Simulation summary

PET-OMAD-S+D3(BJ) (machine-learned potential) predicts that Ga2 In1 Sb3 (P3m1, trigonal) has a bulk modulus of 50 GPa.